At the DFT (r2SCAN) level, an O atom (bonded to 3 Ga; 2.55 Å from the defect) at an O vacancy (charge +2; the missing O was bonded to 3 Ga; nearest metals Ga at 2.4 Å, Ga at 2.5 Å, Ga at 2.7 Å, Ga at 3.1 Å and Ga at 3.7 Å) in Ga₂O₃ (amorphous) (remark: such values missed their lab check; a learned potential made the glass; includes a lasting rearrangement of the glass) shows a quadrupole coupling C_Q of ¹⁷O of 6.67 MHz and a field-gradient asymmetry η of 0.08.
According to optB88-vdW//rev-vdW-DF2, the reaction Si2H6* → 2 SiH3* on Co/Si-terminated CoSi(100) precovered with 1.9 (EtCp) per nm² (A = 1.56 nm²) (remark: not checked against measurements; it may split as it lands) has a reaction energy (each species adsorbed separately) of -0.21 eV.
At the DFT (PBEsol) level, the band of the symmetric C-H stretch of CH3 bonded to Ga (mixed with the symmetric C-H stretch of CH3 bonded to Si; 2 modes per cell) at the reacting site after the step Ga(CH3)3(g) → Ga(CH3)2* + CH3* (at two bonded surface atoms (bare Si and bare Si)) on Si(110) covered with hydrogen except at the reacting site (simulation cell of 1.3 nm²) (remark: the product may have lower forms) shows a mean length of the stretching bonds of 1.104 Å.
According to DFT (r2SCAN), Ru substituting for Al at the coincidence interface of NiAl(110) with Si-terminated 3C-SiC(111) (solute coverage 1 atom per 1.16 nm², 10:14 coincidence cell, 10.9° rotation, SiC strained 1.4% and -0.6%) (remark: this method missed its lab check; an idealized interface, with no sites tried inside the SiC; includes a transfer of charge that parted faces wouldn't have) has a Rice-Wang change in the work of separation per solute atom (negative if embrittling) (solute on the SiC fracture surface) of 1.45 eV and a change in the work of separation per area (solute on the SiC fracture surface) of 0.20 J/m².
At the HISS + transition-state theory with r²SCAN prefactors level, oxygen vacancy in 3:2:1 amorphous In-Ga-Zn oxide (In:Ga:Zn cation ratio) (mean value over samples) (remark: a learned potential made the glass; not checked against measurements) shows a log10 of the defect's diffusivity in cm²/s (at 100 °C, Fermi level at the conduction band minimum, with trapping at charge 0) of -25.2.
According to HSE06 on r²SCAN geometries, bismuth-doped diamond (Fd-3m, 0.781% of C sites substituted, 1.4×10²¹ cm⁻³) (periodic neutral impurities, r2SCAN lattice of the undoped host, spin-orbit coupling neglected) (remark: not checked against measurements; its carriers are neither clearly free nor bound) has a band velocity relative to the undoped band's (corrected for the array's band folding, conduction band, at the level that one electron per dopant would reach) of 1.03, a spectral weight kept by the unfolded band (conduction band, at the level that one electron per dopant would reach) of 76 %, a share of the band on Bi (conduction band, at the level that one electron per dopant would reach) of 5.4 % and a share of the band on the replaced atom before doping (conduction band, at the level that one electron per dopant would reach) of 0.8 %.
According to r²SCAN+rVV10, a gain peak (mostly the O-H stretch of OH bonded to B and Hf) in the infrared difference spectrum (after less before, reacting groups only, field normal to the surface, 20 cm-1 line width) of the step B-O-H* + HfCl4 → B-O-HfCl3* + HCl (earlier: BCl3 binds at O-H and loses Cl as HCl, then H2O replaces the grafted group's Cl with OH, releasing HCl (twice)) on α-cristobalite SiO2(101) with 4.9 single silanols per nm² (1.6 nm² cell) (remark: such values missed their lab check in r2SCAN+rVV10; the product may have lower forms) has a harmonic wavenumber of 3768 cm-1.
According to ωB97X-D3(BJ), the product complex of the gas-phase ligand exchange Sc(Me-amd)Cp2 + SiH2Cl2 → ScCp2Cl + SiH2ClN(C(CH3)(NCH3))(CH3) (singlet; Me-amd: N,N'-dimethylacetamidinate) has a Si-N distance (bond that the reaction forms) of 1.76 Å and a Si-N Mayer bond order (bond that the reaction forms) of 1.00.
At the DFT (r2SCAN) level, an O atom (bonded to 1 Ga and 3 Zn; 2.97 Å from the defect) at an O vacancy (charge +2; the missing O was bonded to 1 In, 2 Ga and 1 Zn; nearest metals In at 1.9 Å, Ga at 2.2 Å, Zn at 2.2 Å, Ga at 2.3 Å and Zn at 2.9 Å) in amorphous indium gallium zinc oxide with an atomic ratio of In:Ga:Zn = 2:1:1 (remark: such values missed their lab check; a learned potential made the glass) shows a quadrupole coupling C_Q of ¹⁷O of -1.98 MHz and a field-gradient asymmetry η of 0.79.
At the r²SCAN+rVV10 level, an isolated Ru adatom at the B-type step (triangular microfacet) on Mg(0001) (remark: the adatom is metastable, as it's lower once it enters or rearranges the surface; functionals disagree on its spin) shows an energy at the step's foot relative to the terrace of -1.235 eV.
At the rev-vdW-DF2 level, the decomposition of CH₃CH(CH₃)OH* into CH₃C(CH₃)OH* and H* over Rh(111) with MeCp preadsorbed at 1.9 × 10¹⁴ cm⁻² (A = 1.57 nm²) (remark: this method missed its lab check on clean surfaces' barriers; any barrier to entering the layer is left out) shows an energy of the transition state relative to the gas-phase reactant of 0.09 eV.
At the optB88-vdW//rev-vdW-DF2 level, the reaction MoO2(acac)2* → MoO2(CH3C(O)CHC(CH2)O)(acac)* + H* on Mo(111) (acac: acetylacetonate) (remark: this method puts whole depositions too far uphill) shows a reaction energy (each species adsorbed separately) of -1.08 eV.
According to r²SCAN ΔSCF, an O atom (neighbours Zn at 1.92 Å (which has 4 O), Zn at 1.92 Å (4 O), Zn at 1.96 Å (4 O), In at 2.15 Å (6 O); 2.64 Å from the defect) at an O vacancy (charge +2; the missing O was bonded to 1 Ga and 2 Zn; nearest metals Zn at 2.3 Å, Zn at 2.4 Å, Ga at 2.5 Å, Zn at 2.9 Å and Ga at 3.0 Å) in amorphous In-Ga-Zn oxide (In:Ga:Zn = 1:3:6) (remark: not checked against measurements; a learned potential made the glass; without the cell's charged background, about 0.2 eV higher per unit of positive charge) has a core-level O 1s binding-energy shift (relative to its element's mean in the defect-free film) of 0.19 eV.
At the HISS level, a Nb atom occupying a Mg lattice site in MgO (total magnetic moment 0 μB for q = +3 and 1 μB for q = +2) shows a mass-weighted displacement ΔQ between the charge states (+3/+2) of 1.12 amu^½ Å and a largest displacement of an atom between the charge states (+3/+2) of 0.11 Å.
According to ωB97M-V//r²SCAN+rVV10, the reaction O-H* + O-Hf(NEtMe)3* → (O)2Hf(NEtMe)2* + HNEtMe (later ligand exchange; following O-H* + Hf(NEtMe)4 → O-Hf(NEtMe)3* + HNEtMe; the grafted Hf is bonded to one O and two OH of the surface) on hydroxylated α-Al2O3(0001), with 15.3 bridging OH per nm² (1.37 nm² cell) (remark: r2SCAN+rVV10 missed its lab check on barriers; the path ends above the lowest product, and the step's own rise may be far lower) has an overall barrier (largest rise from any state to a later one, desorption included) of 1.08 eV.
At the ωB97M-V/SMD//B3LYP-D4 level, the aqueous-phase reaction with reactants H₃PO₄ + Hf(OH)₃(OHfF₂(OH)) and products P(O)(OH)₂(OHfF₂(OH)) + Hf(OH)₄ (1 M in pure H2O, no dissociation, no explicit solvent waters) (remark: checked against only a few measurements) shows a Gibbs energy of reaction at 25 °C of -11.1 kJ/mol and an electronic energy of reaction of 1.8 kJ/mol.